Simulation summary

MS-PBEl run on CdZrCu4 (F-43m, no. 216) finished: N(E) within ~0.2 eV of EF = 0.195 states/eV per atom
HSEsol run on HfCu2 (P6/mmm, no. 191), +2.25% (0001) biaxial strain, out-of-plane dimension fixed finished: N(E) within ~0.2 eV of EF = 0.397 states/eV per atom, mean carrier speed at the Fermi energy = 5.476 10⁵ m/s, average in-plane normal stress (+ tensile, − compressive) = 7.364 GPa
DFT-r2SCAN run on SrZn2PtGe (I4mm) finished: N(E) within ~0.2 eV of EF = 0.350 states/eV per atom, directionally averaged bare plasma frequency = 4.857 eV, unscreened plasma energy in the basal plane = 4.402 eV, c-axis Drude plasma frequency = 5.660 eV, ρ0λ averaged over transport directions = 16.89 10⁻¹⁶ Ω m², in-plane ρλ product = 18.55 10⁻¹⁶ Ω m²
DFT-r2SCAN run on MoNAs (C2/m, no. 12) finished: N(E) within ~0.2 eV of EF = 0.412 states/eV per atom